DFT results

formula  symmetry  functional  ΔH_f [eV atom⁻¹]  lab value
F7K3Mn2  #139  HSE06  -2.92  -
CaSb4O9  P2/c  HSE06  -1.55  -
ScHfTi2Sb2  I4mm  r2SCAN  -0.70  -
Cd3O7Zr2  #36  HSE06  -2.29  -
Ca3Mn2O9W  #14  r²SCAN+U  -2.71  -
Zr2CS MAX phase  P63/mmc  r2SCAN  -1.55  -
O2Sn  #227  r2SCAN  -1.32  O2Sn (P42/mnm): formation enthalpy = -138.1 kcal/mol (291 K)
CaO6PbTi2  #26  PBEsol  -2.80  -
Ge2Hf  #180  r2SCAN  -0.42  -
ordered CdTe0.5Se0.5  #115  r²SCAN+rVV10  -0.61  -
Ag2MgSnTe4  I-4  HSE06+D3  -0.33  -
BaK2Mg2Pb5  #71  r2SCAN  -0.30  -
NaInCl4  C2/m  r²SCAN+rVV10  -1.67  -
KRh4Sb12  #204  r2SCAN  -0.47  -
Co2Pt  #62  r2SCAN  -0.08  -
Ir3Mg2Zr  #65  r2SCAN  -0.69  -